Computed values

With DFT-PBEsol, we obtain for In<sub>4</sub>Gd (space group P2<sub>1</sub>/m) a mean density of states in a window of roughly ±0.2 eV centred on E<sub>F</sub> of 0.510 states/eV per atom, a spin polarization near E<sub>F</sub> of -22.35 %, a Hill shear modulus of 22.27 GPa, a modulus of elasticity (Hill average) of 59.05 GPa, a maximum local spin moment of 7.053 Bohr magnetons and a Poisson's ratio (Voigt–Reuss–Hill average) of 0.326.

With DFT (LDA), we obtain for C40 VSi<sub>2</sub> (space group P6<sub>2</sub>22) (+2% uniaxial strain along [0001]) a mean density of states in a window of roughly ±0.2 eV centred on E<sub>F</sub> of 0.621 states/eV per atom.

Calculations on Ge<sub>9</sub>Sn (space group I-4) (+1.6% biaxial strain in the (001) plane) with rSCAN yield a mean density of states in a window of roughly ±0.2 eV centred on E<sub>F</sub> of 0.005 states/eV per atom.

Calculations on PtNbS<sub>2</sub>Se<sub>2</sub> (space group Cm) with optB88-vdW yield a mean density of states in a window of roughly ±0.2 eV centred on E<sub>F</sub> of 0.587 states/eV per atom.

With AM05, we obtain for RuCu3Al3 (space group R3m) (+1% uniaxial strain along [11-20]) a mean density of states in a window of roughly ±0.2 eV centred on E<sub>F</sub> of 0.546 states/eV per atom.

With rSCAN, we obtain for Al<sub>2</sub>PtRh (space group Fm-3m) a mean density of states in a window of roughly ±0.2 eV centred on E<sub>F</sub> of 0.615 states/eV per atom and a mean Fermi speed of 5.154 10⁵ m/s.

Calculations on Fe<sub>6</sub>Si (space group R-3m) (no spin) with rSCAN yield a mean density of states in a window of roughly ±0.2 eV centred on E<sub>F</sub> of 2.473 states/eV per atom.

Calculations on Ga<sub>4</sub>InAlCu<sub>2</sub>La<sub>2</sub> (space group Pmm2) (-0.75% biaxial strain in the (100) plane) with mBEEF yield a mean density of states in a window of roughly ±0.2 eV centred on E<sub>F</sub> of 0.273 states/eV per atom, an energy relative to the unstrained structure of 0.799 meV/atom and a mean biaxial stress (tension positive) of -1.287 GPa.